## CdO, sheet, -1.2% biaxial strain in its plane
GGA-PBE results
work function: 4.1 eV

## SnGeBi<sub>4</sub>Se<sub>8</sub>, ultrathin sheet, under an in-plane biaxial strain of +1.2%
GGA-PBEsol results
remark: doubtful: the k-mesh, or the interpolation on it, may be too coarse
work function: 5.6 eV

## In<sub>2</sub>Te<sub>3</sub> (indium sesquitelluride), ultrathin sheet, under an in-plane biaxial strain of -2%
SCAN results
work function: 5.3 eV

## NbTe<sub>2</sub> (niobium(IV) telluride), ultrathin sheet
r²SCAN results
work function: 5.1 eV